First-principles data

formula	space group	case	method	remark	result
antipolar orthorhombic (Pbca) ZrO2 with Lu on 6.25% of the cation sites and compensating vacancies on 1.56% of the O sites	-	clamped to the polar phase's (001) plane at -2% biaxial strain, in its own lowest orientation, one quasi-random Zr30Lu2O63 cell	r2SCAN+rVV10	-	effective coordination number around Lu 6.4; mean bond distance of Lu to its bonded neighbours 2.219 Å; effective coordination number around Zr 6.7; mean bond distance of Zr to its bonded neighbours 2.146 Å; effective coordination number around O 3.4; mean bond distance of O to its bonded neighbours 2.147 Å
amorphous form of Ga2O3	-	O atom (bonded to 4 Ga; 3.35 Å from the defect) at interstitial H (charge -1; as a hydroxyl; nearest metals Ga at 2.5 Å, Ga at 2.6 Å, Ga at 2.9 Å, Ga at 3.2 Å and Ga at 3.2 Å)	r2SCAN	such values missed their lab check; a learned potential made the glass; it may ionize in a larger cell; metals trap two of the electrons; the sign means little, as η is near 1	NQCC C_Q for ¹⁷O -2.26 MHz; ηQ 1
sinoite (Si2N2O)	-	Cr_Si center, charge -1, spin 3/2, about C1 symmetry, nucleus: O with 1 Si at 1.59 Å and 1 Cr at 1.84 Å, 1.84 Å from the atom with the most spin	r2SCAN on HSE06 geometries	-	¹⁷O quadrupolar coupling constant CQ -2.75 MHz; atomic spin population (Voronoi partitioning) 0.069 electrons
Ti2CN	I41/amd	In_C center, ordered alloy	PBEsol on r2SCAN geometries	not checked against measurements	defect formation energy of dissolved In, carbon chemical potential from diamond, In from its bulk 8.13 eV
atomic N adsorbed on Ru/Si-terminated CsCl-type RuSi(110) precovered with 14.4 Si per nm²	-	lateral cell area: 0.97 nm²	rev-vdW-DF2	the surface itself rearranges	net atoms-in-molecules (AIM) charge of the adsorbate -2.23 e; ΔWF on adsorption 0.08 eV; highest unscaled harmonic adsorbate frequency ω_max 664 cm⁻¹
amorphous HfO2 bearing 6.7 fluorine atoms per square nanometer	-	Cl atom (bonded to 2 Hf of the surface) of reacted SiCl4 (split into Cl3Si (on O) and Cl (on Hf)), adsorbate coverage of 0.84 per nm²	HSE06 ΔSCF on r2SCAN+rVV10 geometries	not checked against measurements; one small patch, and a learned potential made the glass; the surface is metastable, as it has a lower form; other products may be lower	Cl 2p3/2 binding energy shift relative to Cl bonded to Si in gas-phase SiCl4 -2.80 eV
antiferrodistortive SrTiO3	-	Pd_Ti center, charge -2, spin 1, about Ci symmetry, nucleus: Ti with 6 O at 1.80 to 2.02 Å, 3.9 Å from the atom with the most spin, mean of 4 alike	DD-PBE0 on HSE06 geometries	hardly checked against measurements for such a metal; some of the distortion may be the host's own; the orbital term is left out, and may be large	axial component of the ⁴⁷Ti hyperfine tensor, (A∥ − a_iso)/2 -0.67 MHz
single Ge adatom on one-layer WS2	-	-	r2SCAN+rVV10	not checked against measurements	adatom adsorption energy E_ads (gas-phase atom as zero, negative if bound) -1.164 eV
Os	P63/mmc	cleavage on the (0001) plane, cut between atomic planes 2.16 Å apart	r2SCAN	-	traction at a rigid opening displacement of 0.15 Å 32.0 GPa; traction at a rigid opening displacement of 0.3 Å 45.8 GPa; traction at a rigid opening displacement of 0.45 Å 49.0 GPa; traction at a rigid opening displacement of 0.6 Å 47.5 GPa; traction at a rigid opening displacement of 0.8 Å 42.4 GPa; traction at a rigid opening displacement of 1.05 Å 34.1 GPa
CH3C adsorbed on Al/Ru-terminated RuAl(110)	-	-	r2SCAN+rVV10//rev-vdW-DF2	the same calculation in rev-vdW-DF2 missed its lab check; the slab's lower magnetic state isn't used	ΔE_form (ref. CH4(g) and H2(g)) 1.01 eV
rutile TiO2	-	Cr_Ti center, charge 0, spin 1, about C2 symmetry, nucleus: Ti with 6 O at 1.85 to 2.09 Å, 3.55 Å from the atom with the most spin, mean of 2 alike	PBEsol on HSE06 geometries	not checked against measurements	quadrupole coupling constant eQV_zz/h for titanium-47 -20.5 MHz
an O vacancy with added F near the interface of Si4O5N2 on Si(001)	-	1.5 Å into the amorphous Si4O5N2 from interface 1	HISS	one site in one model; the passivant doesn't stay bonded at the defect; the same calculation in HSE06 missed its lab check	thermodynamic transition level ε(+1/-1) relative to the Si valence band maximum 1.04 eV
CH3CH2I* dissociating to C2H5* + I* on Ru(0001) at 1.9 chd/nm²	-	1.59 nm² cell, chd: 1,3-cyclohexadiene	rev-vdW-DF2	this method missed its lab check on clean surfaces' barriers; the clean surface's cell may differ in width; further bonds break past the saddle	TS energy shift, covered minus clean surface, gas-referenced 0.23 eV
perovskite cell of 8 BaTiO3 units with co-substitution of 6 Ba by Sr and 6 Ti by Zr	-	disorder modeled by one SQS, zero external stress, Cc space group, a ≤ b ≤ c in pseudocubic notation	PBEsol on r2SCAN+rVV10 geometries	not checked against measurements	site-averaged aa component of the Zr Born effective charge tensor 6.14 e; site-averaged b-axis Born effective charge of zirconium 6.14 e; Born effective charge along c averaged over all Zr ions 5.99 e; site-averaged aa component of the Ti Born effective charge tensor 6.15 e; site-averaged b-axis Born effective charge of titanium 6.15 e; Born effective charge along c averaged over all Ti ions 5.41 e
fluorinated rutile-phase SnO2(110) carrying 4.7 on-top F and 4.7 bridging F per nm²	-	etch step *SnF2 + HCl(g) → *SnF2-Cl + H (on 1 O) (HCl splitting its H-Cl bond), one Sn whose initial neighbour distances are O 2.02, O 2.02, O 2.03, O 2.03, F 2.08, F 2.08 Å, in a 1.29 nm² cell	HSE06-D3(BJ)//r2SCAN+rVV10	not checked against measurements; sensitive to the slab's thickness	ΔE‡ measured from the separated reactants 1.06 eV; energy barrier for the reverse reaction 0.10 eV
H-passivated Si(100)-2×1 surface made up of H–Si–Si–H dimers	-	band of the scissor of CH2 bonded to two C (mixed with the antisymmetric deformation of CH3 bonded to C; one mode per cell) at the reacting site after the step Si-H* + Si(nPr)Cl3 → Si-Si(nPr)Cl2* + HCl, A_cell = 1.2 nm²	PBEsol	not checked against measurements; the product may have lower forms	integrated IR absorption intensity per cell, polarised along the surface normal 0.1 km/mol
heavily cerium-doped ZnO (P63mc, 2.78% of the zinc replaced, 1.2×10²¹ dopant atoms/cm³)	-	neutral dopants repeated periodically, r2SCAN lattice constants of the undoped host, site symmetry m (Cs), SOC neglected	HSE06 on r2SCAN geometries	not checked against measurements; another form is close in energy, and other methods may prefer it	doping-induced shift of the lowest sublevel of the split conduction band edge (majority spin) -0.704 eV; spectral weight of the lowest majority-spin level of the split conduction band minimum 15 %; doping-induced shift of the second-lowest majority-spin CBM sublevel 0.073 eV; percentage spectral weight of the second-lowest split CBM level, majority-spin channel 79 %
Ag	Fm-3m	Pb on Ag's site at the coherent twin boundary on (111)	r2SCAN (VASP)	-	relaxation volume far from the fault 4.9 Å3
wurtzite GaN	P63mc	Cd on Ga's site next to interstitial H, charge 0, atom: N with 1 H at 1.03 Å, 3 Ga at 1.99 to 2.00 Å and 1 Cd at 2.36 Å, 1.0 Å from the defect	r2SCAN	-	ground-state partial charge on nitrogen from Bader analysis -1.55 e; change in N Bader charge relative to the perfect crystal 0.06 e
F_O in low-density a-InGaZnO4 (5.53 g/cm³)	-	O site, original bond lengths 1.90 Å (Ga), 2.02 Å (Zn), 2.11 Å (In), 2.12 Å (Zn)	r2SCAN	a learned potential made the glass; not checked against measurements; one site in one model; it settled at another place or with other bonds	Fermi level, counted upwards from the conduction band minimum, at which the ion takes two electrons and parts into a neutral O vacancy and a distant ion (charge +1) 0.61 eV
uptake of one C6H9NO6 molecule by [TaO(OH)3(H2O)2](aq) to produce [Ta(C6H6NO6)(OH)2(H2O)](aq) with loss of 3 H2O	-	ligand, in any protonation state: nitrilotriacetate	PBE0-D3(BJ)/SMD//B3LYP-D4 with 12 explicit outer waters	not checked against measurements, and ωB97M-V/SMD's mean absolute error on binding constants is 2.5 log units; a structure keeps a stray imaginary mode	logarithmic equilibrium constant log K at 25 °C 11.5
indium gallium oxide (amorphous, 1 In per 2 Ga)	-	O atom (bonded to 1 In and 2 Ga; 2.91 Å from the defect) at an O vacancy (charge 0; the missing O was bonded to 3 Ga; nearest metals Ga at 1.6 Å, Ga at 1.7 Å, Ga at 2.3 Å, Ga at 2.9 Å and Ga at 3.1 Å)	HSE06 on r2SCAN geometries	such values missed their lab check; a learned potential made the glass	NQCC C_Q for ¹⁷O 6.13 MHz
hexagonal La2O3	P-3m1	Si_La center, charge 0, spin 1/2, about Cs symmetry, nucleus: La with 7 O at 2.35 to 2.76 Å, 4.06 Å from the atom with the most spin, mean of 2 alike	HSE06	hardly checked against measurements for such a metal; this charge is never the stable one; probably depends on the cell's size; the orbital term is left out, and may be large; the isotropic part lacks core polarization	smallest-magnitude principal value of the ¹³⁹La hyperfine tensor 12.4 MHz; intermediate-magnitude principal value of the ¹³⁹La hyperfine tensor 12.9 MHz; eigenvalue of the ¹³⁹La hyperfine interaction tensor with the largest absolute value 13.3 MHz
(0001) face of beta-Si3N4 carrying 6.0 NH2 sites and 6.0 NH sites per nm²	-	band of the antisymmetric stretch of H bonded to two B (one mode per cell) at the reacting site after the step N-H* + B2H6 → N-B2H5* + H2, A_cell = 1.5 nm²	PBEsol	such values missed their lab check in r2SCAN+rVV10; the product may have lower forms	harmonic wavenumber 1679 cm⁻¹